Formula & Space group & System & Functional & Remark & Result \\
\hline
an adlayer of NH2 on N/Ti-terminated TiN(100) & - & 1.07 nm² cell & RPBE//rev-vdW-DF2 & not checked against measurements & ΔE$_f$ per adsorbate at 0.9 nm^-2 vs. NH$_3$(g) and H$_2$(g), mean -0.01 eV; ΔE$_f$ per adsorbate at 3.7 nm^-2 vs. NH$_3$(g) and H$_2$(g), mean -0.04 eV; ΔE$_f$ per adsorbate at 5.6 nm^-2 vs. NH$_3$(g) and H$_2$(g), mean -0.02 eV; ΔE$_f$ per adsorbate at 7.5 nm^-2 vs. NH$_3$(g) and H$_2$(g), mean 0.05 eV; ΔE$_f$ per adsorbate at 9.3 nm^-2 vs. NH$_3$(g) and H$_2$(g), mean 0.14 eV; ΔE$_f$ per adsorbate at 11.2 nm^-2 vs. NH$_3$(g) and H$_2$(g), mean 0.22 eV \\
ordered Hf$_{0.5}$Zr$_{0.5}$O$_2$ & No. 65 & $\mathrm{Na_{Zr}}$ & DD-RSH-CAM & - & d$_{min}$(Na–O), q = -3 2.25 Å; Na displacement from the ideal lattice site, charge state -3 0.01 Å \\
Nb at the Σ7 (21-30)[0001] symmetric tilt grain boundary in hcp Ru & - & most stable site, one solute atom per 0.61 nm² & r2SCAN meta-GGA & - & minimum Nb-Ru distance from the solute 2.68 Å; Bader charge of the niobium solute 1.33 e; Hirshfeld magnetic moment of the Nb solute 0.00 μ_B; Voronoi volume of the Nb solute 17.1 Å3 \\
the aqueous equilibrium [Pb(NH3)(H2O)5]²⁺ + NH3 ⇌ [Pb(NH3)2(H2O)2]²⁺ + 3 H2O & - & - & r2SCAN-D4/SMD//B3LYP-D4 with no outer waters & the same calculation in ωB97M-V/SMD missed its lab check; the method's mean absolute error on like measurements is 8.8 log units & base-10 logarithm of the binding constant K at 25 °C 4.7 \\
a-HfO$_2$ slab with 6.7 surface OH per nm² & - & H2O adsorbed on a full inhibitor layer of trimethoxy(propyl)silane (bound by Si(nPr)(OMe)3 + H* → SiC5H13O2* + CH4O; 2.5 per nm²), lateral cell area: 1.19 nm² & transition-state theory on ωB97M-V//r2SCAN+rVV10 & r2SCAN+rVV10 missed its lab check on layers' densities and losses; one patch of a glass that a learned potential made & E$_a$(molecular desorption, 250 °C) in the Arrhenius rate law 0.60 eV; log10[k$_{des}$,mol (s⁻¹)] at 150 °C 8.9; log10[k$_{des}$,mol (s⁻¹)] at 250 °C 10.3; log10[k$_{des}$,mol (s⁻¹)] at 350 °C 11.2; log10[k$_{des}$,mol (s⁻¹)] at 450 °C 11.8 \\
bare (111)-oriented platinum surface & - & surface Pt atom (bonded to 9 Pt, and to C of the adsorbate; 0.2 Å above the adsorbate-free surface's top heavy atom; one of 2 alike) beside the adsorbed product of the step Ru(dmbd)(CO)3 → Ru(dmbd)(CO)2* + CO* (dmbd = 2,3-dimethylbutadiene), coverage = 0.94/nm2 & r2SCAN ΔSCF on r2SCAN+rVV10 geometries & its lab check passed, but had no case like this; the program warned about the relaxation's electronic state; the product may have lower forms & Pt 4f7/2 core-level binding energy (CLBE, Fermi-level reference, aligned to one measured peak) 71.70 eV; Pt 4f7/2 core-level shift with respect to the substrate line 0.63 eV; Pt 4f7/2 initial-state shift vs. the substrate line 0.21 eV; core-hole screening contribution to the Pt 4f7/2 BE shift relative to the substrate signal 0.42 eV \\
GaN & No. 186 & N-site Ge at the (11$\bar{2}$0) prism-plane stacking fault, fault vector 1/2[1$\bar{1}$01], defect charge q = -1 & HSE06 on r2SCAN geometries & not checked against measurements & segregation energy at the site closest to the fault plane (negative = bound) -0.628 eV \\
Cu(100) with 1.0 Br per nm² on its terrace & - & etch step *Cu + *Br → CuBr(g) (the Cu is an adatom, and takes Br from the terrace), 1.01 nm² cell & RPBE//r2SCAN+rVV10 & not checked against measurements & E$_{act}$ 0.10 eV; reverse barrier height referenced to the adsorbed products 0.04 eV; overall energy barrier, desorption included (largest energy rise from any state to any later state) 1.95 eV \\
AlMe3 adsorbed on β-Si3N4(0001) with 6.0 F and 6.0 NH per nm² & - & molecular adsorption, coverage 0.67 nm⁻² & r2SCAN+rVV10 & at best metastable, as a reacted form is lower in r2SCAN+rVV10 & total Bader charge summed over the adsorbate atoms, net of nuclear charge 0.05 e; vacuum level shift ΔE$_{vac}$ due to adsorption 0.34 eV \\
aqueous oxidation of the Si-Si bond of SiH3-SiH3 (a cluster model of silicon) by H2O2 with NH3 & - & nonconcerted oxidation, 3 additional explicit H₂O, 1 M preformed etchant complex & LC-ωPBE-D3(BJ)/SMD//B3LYP-D4 & this method missed its lab check & complexation free energy at 25 °C (reactant complex minus separated reactants) 30.5 kJ mol⁻¹; Gibbs free energy of the first transition state (Si-O bond formation) relative to the separated reactants at 25 °C 63.5 kJ mol⁻¹; ΔG(INT) vs. separated reactants (adduct, 25 °C) 58.5 kJ mol⁻¹; Gibbs free energy of TS2 (Si–O bond formation, Si–Si and O–O bond cleavage) relative to the separated reactants at 25 °C 108.8 kJ mol⁻¹; relative Gibbs energy of the post-reaction complex (25 °C, separated reactants as zero) -465.7 kJ mol⁻¹ \\
rutile GeO$_2$ & - & $\mathrm{N_{i}}$, in the lowest-lying minimum on its diffusion path & r2SCAN meta-GGA & not checked against measurements & relaxation volume in charge state +1 with the Fermi level at the valence band maximum 12.1 Å3; relaxation volume for q = +1, E$_F$ at the CBM 20.3 Å3 \\
antipolar orthorhombic (Pbca) ZrO2 with Ni on 3.12% of the cation sites and compensating vacancies on 1.56% of the O sites & - & stress-free, one quasi-random Zr31NiO63 cell & HSE06 on r2SCAN+rVV10 geometries & not checked against measurements & total energy relative to the ferroelectric orthorhombic phase (Pca21) 1.0 meV per formula unit \\